Q: What does r2SCAN give for BaAg2Sn2 [I4/mmm]?
A: The one-dimensional rms displacement of Ba atoms at 298 K is 0.114 Å, the one-dimensional rms displacement of Ag atoms at 298 K is 0.161 Å and the one-dimensional rms displacement of Sn atoms at 298 K is 0.140 Å.

Task: estimate the r2SCAN result for K3AuSn4 [Pmmn].
Answer: one-dimensional rms displacement of K atoms at 298 K 0.210 Å, one-dimensional rms displacement of Au atoms at 298 K 0.155 Å and one-dimensional rms displacement of Sn atoms at 298 K 0.157 Å

Task: estimate the r2SCAN result for Ru7B3 [P63mc].
Answer: one-dimensional rms displacement of Ru atoms at 298 K 0.060 Å and one-dimensional rms displacement of B atoms at 298 K 0.077 Å

Q: What does r2SCAN+rVV10 give for La3MnS6 [Cmc21]?
A: The one-dimensional rms displacement of La atoms at 298 K is 0.103 Å, the one-dimensional rms displacement of Mn atoms at 298 K is 0.113 Å and the one-dimensional rms displacement of S atoms at 298 K is 0.115 Å.

Task: estimate the r2SCAN+rVV10 result for LiBaBi [P63/mmc].
Answer: one-dimensional rms displacement of Li atoms at 298 K 0.161 Å, one-dimensional rms displacement of Ba atoms at 298 K 0.117 Å and one-dimensional rms displacement of Bi atoms at 298 K 0.111 Å

Q: What does r2SCAN+U give for MnTe2O5 [P42/nbc]?
A: The one-dimensional rms displacement of Mn atoms at 298 K is 0.144 Å, the one-dimensional rms displacement of Te atoms at 298 K is 0.092 Å and the one-dimensional rms displacement of O atoms at 298 K is 0.112 Å.

Q: What does r2SCAN give for La3MgAlS7 [P63]?
A: The one-dimensional rms displacement of La atoms at 298 K is 0.092 Å, the one-dimensional rms displacement of Mg atoms at 298 K is 0.093 Å, the one-dimensional rms displacement of Al atoms at 298 K is 0.091 Å and the one-dimensional rms displacement of S atoms at 298 K is 0.093 Å.

Q: What does r2SCAN give for Na2SnF6 [P42/mnm]?
A: The one-dimensional rms displacement of Na atoms at 298 K is 0.127 Å, the one-dimensional rms displacement of Sn atoms at 298 K is 0.101 Å and the one-dimensional rms displacement of F atoms at 298 K is 0.144 Å.

Task: estimate the r2SCAN+U result for Ba3Ta2MoO9 [P-3m1].
Answer: one-dimensional rms displacement of Ba atoms at 298 K 0.076 Å, one-dimensional rms displacement of Ta atoms at 298 K 0.051 Å, one-dimensional rms displacement of Mo atoms at 298 K 0.051 Å and one-dimensional rms displacement of O atoms at 298 K 0.079 Å

Q: What does r2SCAN give for Cr3RhN [Pm-3m]?
A: The one-dimensional rms displacement of Cr atoms at 298 K is 0.075 Å, the one-dimensional rms displacement of Rh atoms at 298 K is 0.074 Å and the one-dimensional rms displacement of N atoms at 298 K is 0.061 Å.

Q: What does r2SCAN+U give for CrVO3 [R3c]?
A: The one-dimensional rms displacement of Cr atoms at 298 K is 0.054 Å, the one-dimensional rms displacement of V atoms at 298 K is 0.056 Å and the one-dimensional rms displacement of O atoms at 298 K is 0.065 Å.

Q: What does r2SCAN+rVV10 give for CuIn5Se4S4 [P-42m]?
A: The one-dimensional rms displacement of Cu atoms at 298 K is 0.161 Å, the one-dimensional rms displacement of In atoms at 298 K is 0.116 Å, the one-dimensional rms displacement of Se atoms at 298 K is 0.113 Å and the one-dimensional rms displacement of S atoms at 298 K is 0.122 Å.

Q: What does r2SCAN give for Cu2Al2SeS3 [C2]?
A: The one-dimensional rms displacement of Cu atoms at 298 K is 0.122 Å, the one-dimensional rms displacement of Al atoms at 298 K is 0.090 Å, the one-dimensional rms displacement of Se atoms at 298 K is 0.089 Å and the one-dimensional rms displacement of S atoms at 298 K is 0.089 Å.

Task: estimate the r2SCAN+U result for AgCoO2 [P63/mmc].
Answer: one-dimensional rms displacement of Ag atoms at 298 K 0.075 Å, one-dimensional rms displacement of Co atoms at 298 K 0.054 Å and one-dimensional rms displacement of O atoms at 298 K 0.066 Å

Q: What does r2SCAN+rVV10 give for KTl4I5 [Immm]?
A: The one-dimensional rms displacement of K atoms at 298 K is 0.187 Å, the one-dimensional rms displacement of Tl atoms at 298 K is 0.195 Å and the one-dimensional rms displacement of I atoms at 298 K is 0.186 Å.

Task: estimate the r2SCAN+rVV10 result for Sr4GeTe5 [I4].
Answer: one-dimensional rms displacement of Sr atoms at 298 K 0.115 Å, one-dimensional rms displacement of Ge atoms at 298 K 0.183 Å and one-dimensional rms displacement of Te atoms at 298 K 0.115 Å

Q: What does r2SCAN give for BaZn2Si2O7 [Cmcm]?
A: The one-dimensional rms displacement of Ba atoms at 298 K is 0.106 Å, the one-dimensional rms displacement of Zn atoms at 298 K is 0.091 Å, the one-dimensional rms displacement of Si atoms at 298 K is 0.081 Å and the one-dimensional rms displacement of O atoms at 298 K is 0.106 Å.

Q: What does r2SCAN+U give for Lu2Co(SO4)2(TeO3)2 [P-1]?
A: The one-dimensional rms displacement of Lu atoms at 298 K is 0.085 Å, the one-dimensional rms displacement of Co atoms at 298 K is 0.088 Å, the one-dimensional rms displacement of Te atoms at 298 K is 0.091 Å, the one-dimensional rms displacement of S atoms at 298 K is 0.087 Å and the one-dimensional rms displacement of O atoms at 298 K is 0.112 Å.

Q: What does r2SCAN give for NaLa(CO3)2 [Pmc21]?
A: The one-dimensional rms displacement of Na atoms at 298 K is 0.123 Å, the one-dimensional rms displacement of La atoms at 298 K is 0.076 Å, the one-dimensional rms displacement of C atoms at 298 K is 0.086 Å and the one-dimensional rms displacement of O atoms at 298 K is 0.109 Å.

Q: What does r2SCAN give for Ba2PdF6 [Cmce]?
A: The one-dimensional rms displacement of Ba atoms at 298 K is 0.103 Å, the one-dimensional rms displacement of Pd atoms at 298 K is 0.103 Å and the one-dimensional rms displacement of F atoms at 298 K is 0.156 Å.

Q: What does r2SCAN give for BaGdF5 [C2/c]?
A: The one-dimensional rms displacement of Ba atoms at 298 K is 0.094 Å, the one-dimensional rms displacement of Gd atoms at 298 K is 0.078 Å and the one-dimensional rms displacement of F atoms at 298 K is 0.115 Å.

Q: What does r2SCAN+rVV10 give for ZnGaSnSb3 [Imm2]?
A: The one-dimensional rms displacement of Zn atoms at 298 K is 0.125 Å, the one-dimensional rms displacement of Ga atoms at 298 K is 0.115 Å, the one-dimensional rms displacement of Sn atoms at 298 K is 0.111 Å and the one-dimensional rms displacement of Sb atoms at 298 K is 0.108 Å.

Task: estimate the r2SCAN result for fluorite-type PtAl2.
Answer: one-dimensional rms displacement of Pt atoms at 298 K 0.076 Å and one-dimensional rms displacement of Al atoms at 298 K 0.084 Å

Q: What does r2SCAN give for TlBe2(BO3)F2 [R32]?
A: The one-dimensional rms displacement of Tl atoms at 298 K is 0.155 Å, the one-dimensional rms displacement of Be atoms at 298 K is 0.100 Å, the one-dimensional rms displacement of B atoms at 298 K is 0.094 Å, the one-dimensional rms displacement of O atoms at 298 K is 0.112 Å and the one-dimensional rms displacement of F atoms at 298 K is 0.158 Å.